- a-InGaZnO4 (cooling rate 3 K/ps), O atom (bonded to 1 Ga and 3 Zn at 1.88 to 2.13 Å), defect-free quenched configuration #1: HSE06 on r2SCAN geometries (remark: such values missed their lab check; a learned potential made the glass) ¹⁷O QCC (C_Q) 2.30 MHz